First-principles data

When gaseous ZrHCl3 (name: trichlorohydridozirconium) is calculated with ωB97X-D3(BJ), the Hirshfeld charge on Zr is 0.64 e, the Hirshfeld charge on H is -0.15 e and the partial charge per Cl atom (Hirshfeld) is -0.16 e. When the Mo_Hf defect in o-HfO₂ (space group Pca2₁) is calculated with DD-RSH-CAM, the distance between Mo and its nearest neighbor O in the +2 charge state is 1.76 Å, the displacement of Mo from the lattice site in charge state +2 is 0.03 Å, the distance between Mo and its nearest neighbor O in the +1 charge state is 1.89 Å, the displacement of Mo from the lattice site in charge state +1 is 0.03 Å, the distance between Mo and its nearest neighbor O in the 0 charge state is 2.02 Å and the displacement of Mo from the lattice site in charge state 0 is 0.05 Å. When the reaction Si-C + NH3 → Si-NH2 + H-C of one molecule with one Si-C bond in amorphous Si₂₈B₂₄N₅₄C₈H₁₀ cell representing SiBCN with 8 at.% H (one typical bond, r = 1.88 Å, θ(Si–C–X) = 77°/99°/115°, nearest neighbors of attacked Si: 3 N and 1 C, of leaving C: 1 B and 3 Si) is calculated with r2SCAN+rVV10 (remark: not checked against measurements; the glass is a bond-switching model; other bonds change too; this glass's gap and easiest reactions may be those of defects; counted from a lower form of the glass), the relative energy ΔE of the reactant complex (free gas + empty glass = 0) is -0.93 eV. We ran HSE06 on a N_Ge-Si_Ge pair in Ge (μ_tot(q = 0) = 1 μB, μ_tot(q = -1) = 0 μB) (remark: such values missed their lab check) and found that its Franck–Condon relaxation energy in charge state 0 after a vertical transition from charge state -1 is 0.32 eV, its dimensionless Huang–Rhys coupling constant S for the defect relaxing in charge state 0 from its charge -1 geometry is 22, its effective phonon energy at charge 0, 0/-1 configuration coordinate is 15 meV, its Franck–Condon relaxation energy in charge state -1 after a vertical transition from charge state 0 is 0.30 eV, its dimensionless Huang–Rhys coupling constant S for the defect relaxing in charge state -1 from its charge 0 geometry is 20 and its effective phonon energy at charge -1, 0/-1 configuration coordinate is 15 meV. We ran rev-vdW-DF2//r2SCAN+rVV10 on the reaction O-MoCl4* + H2 → O-MoHCl3* + HCl (co-reactant's ligand exchange; following O-H* + MoCl5 → O-MoCl4* + HCl; the grafted Mo is bonded to one O of the surface) on hydroxylated α-cristobalite SiO₂(101) with 4.9 single silanols per nm² (1.63 nm² supercell) (remark: r2SCAN+rVV10 missed its lab check on barriers) and found that its activation barrier relative to the adsorbed state is 0.99 eV, its apparent barrier referenced to separated reactants is 0.91 eV, its reverse barrier height with respect to the products in their adsorbed state is 0.23 eV and its ΔE‡_overall, largest rise from any state to a subsequent one, desorption step included is 1.03 eV. We ran r2SCAN on Co at the Ru(0001)/N-terminated wurtzite AlN(000-1) coincidence interface (solute substitution for Ru at a distance of 1.0 Å from the interface plane, one solute per 0.76 nm², 4:3 surface-cell coincidence, 30° rotation, strain on AlN 0.5% and 0.5%) (remark: not checked against measurements; an idealized interface, with no sites tried inside the AlN) and found that its solute binding energy relative to a substitutional site in bulk Ru, negative if bound is -0.33 eV. When the Si adatom on the Pd-terminated (10-11) surface of Fe₂P-type Pd₂Si (non-reconstructed surface, lowest-γ termination) is calculated with r2SCAN (remark: not checked against measurements; the crystal distorts easily, so it may depend on the cell; the path runs obliquely to this direction), the magnitude of the imaginary mode frequency at the saddle point for the hop across [010] is 1.3 THz. We ran transition-state theory on ωB97M(2)//PBE0-D3(BJ) with Lindemann falloff on the gas-phase reaction Zr(N(CH3)2)3Cp → ZrH(N(CH3)2)2Cp + CH3NCH2 (remark: the same calculation in ωB97M-V missed its lab check on main-group rates; the saddle lies below the separated products) and found that its base-10 logarithm of the reaction rate constant in s⁻¹ at 300 °C in N₂ at 100 Pa is -4.1. When the Si adatom on the Ir/Si-terminated (010) surface of MnP-type IrSi (ideal, unreconstructed surface) is calculated with r2SCAN (remark: this method missed its lab check on pure metals' adatoms; the perfect crystal would probably distort at 0 K; this ideal face wouldn't be stable in equilibrium; the crystal distorts easily, so it may depend on the cell), the energy barrier to migration parallel to [100] is 0.72 eV and the migration barrier across [100] is 1.00 eV. We ran ωB97M-V//ωB97X-D3(BJ) on the gas-phase dissociation GaBr3(NCMe)⁻ (in loosely held pieces) → GaBr2(NCMe) + Br⁻ (NCMe: acetonitrile) (remark: not checked against measurements) and found that its dissociation energy (T = 0 K) is 2.16 eV. When an adatom of Ge on free-standing monolayer GeSe (puckered) is calculated with r2SCAN+rVV10 (remark: an unsure charge correction; such values missed their lab check), the transition level ε(-/2-) measured from the VBM is 1.77 eV, the transition level ε(-/2-) measured down from the CBM is -0.17 eV and the ε(-1/-2) − E_vac is -3.22 eV. We ran PBE0-D3(BJ)/SMD//B3LYP-D4 on the aqueous cleavage of the Si-O bond of SiF2-O in the ring SiF2O(SiH2O)4 (a cluster model of SiO2) by OH⁻ (with 3 extra explicit water molecules and 1 M etchant, via an associative route) (remark: this method missed its lab check) and found that its Δ‡G at 25 °C (greatest increase from the reactants or any preceding local minimum) is 56.1 kJ mol⁻¹ and its log10 of the per-bond transition state theory rate in s⁻¹ at 25 °C in 1 M etchant is 3.0.